[HSE] CuGaPt2 (100) [I4/mmm, no. 139], t_film = 9.9 Å (remark: doubtful: it includes the strain energy of another functional's geometry): surface energy = 1.8 J/m²
[r²SCAN] potassium cyanide (KCN) [Cc, no. 9], (010) surface plane, t_film = 8.7 Å (remark: doubtful: it includes the strain energy of another functional's geometry): surface energy = 0.2 J/m²
[r²SCAN] GaO2V (11-20) [R-3m, no. 166], t_film = 5.5 Å: surface energy = 1.1 J/m²
[GGA-PBEsol] chalcopyrite AgGaS2 [I-42d], (110) surface, 4.0 Å film: surface energy = 0.4 J/m²
[DFT-LDA] At3CsK2 (11-20) [P-3m1, no. 164], t_film = 10.4 Å (remark: doubtful: it includes the strain energy of another functional's geometry): surface energy = 0.2 J/m²
[BLYP] Pt2Rh2Ti3 (001) [C2/m, no. 12], t_film = 18.8 Å (remark: doubtful: it includes the strain energy of another functional's geometry): surface energy = 1.2 J/m²
[LAK] B-tantalum pentoxide (001), t_film = 13.4 Å (remark: doubtful: it includes the strain energy of another functional's geometry): surface energy = 1.8 J/m²
[PET-OMAD-S (machine-learned potential)] AlIn3P4 (11-20) [R-3m, no. 166], t_film = 7.6 Å: surface energy = 0.7 J/m²
[GGA-PBEsol] Al3CuFe2 (110) [P4/mmm, no. 123], t_film = 6.1 Å: surface energy = 2.0 J/m²
[r²SCAN+rVV10] Rb2HOCl [P21/m], (010) surface, 8.8 Å film (remark: doubtful: it includes the strain energy of another functional's geometry): surface energy = 0.3 J/m²
[WC] OTi3Zn2 (001) [P4_132, no. 213], t_film = 10.1 Å (remark: doubtful: it includes the strain energy of another functional's geometry): surface energy = 2.5 J/m²
[GGA-PBEsol] Sc4Ge2O [I4/mmm], (100) surface, 6.2 Å film: surface energy = 1.4 J/m²
[r²SCAN] AlRu4Ta3 (11-20) [R-3m, no. 166], t_film = 4.4 Å: surface energy = 2.4 J/m²
[GGA-PBEsol] AgSiY (001) [Pnma, no. 62], t_film = 11.9 Å: surface energy = 1.7 J/m²
[MEAM (force field)] MnFe2Ni [R-3m], (11-20) surface, 4.9 Å film: surface energy = 2.0 J/m²
[GGA-PBEsol] Mn2Zn5 (001) [C2/c, no. 15], t_film = 10.2 Å (remark: not the ground state): surface energy = 1.7 J/m²
[HSE] BIn2P3 (100) [I-4m2, no. 119], t_film = 3.7 Å (remark: doubtful: it includes the strain energy of another functional's geometry): surface energy = 0.4 J/m²
[r²SCAN] Cu2GaMn (110) [Fm-3m, no. 225], t_film = 8.3 Å (remark: doubtful: it includes the strain energy of another functional's geometry): surface energy = 1.3 J/m²
[PET-MAD-S 1.6 (machine-learned potential)] Ca2F2S (10-11) [P-3m1, no. 164], t_film = 9.0 Å: surface energy = 1.3 J/m²
[MACE-MPA-0 (machine-learned potential)] vanadium(III) oxyfluoride (VOF) [P4_12_12, no. 92], (001) surface plane, t_film = 7.6 Å: surface energy = 1.5 J/m²
[r²SCAN] AuBiTe (001) [P2_13, no. 198], t_film = 10.3 Å: surface energy = 0.3 J/m²
[MACE-MPA-0 (machine-learned potential)] AlNiTh (10-10) [P-62m, no. 189], t_film = 12.0 Å: surface energy = 1.3 J/m²
[r²SCAN+D3(BJ)] LuO3Y (11-20) [R3c, no. 161], t_film = 8.5 Å: surface energy = 1.6 J/m²
[r²SCAN+SOC] Se2SnTa (11-20) [P6_3/mmc, no. 194], t_film = 8.5 Å (remark: doubtful: it includes the strain energy of another functional's geometry): surface energy = 0.8 J/m²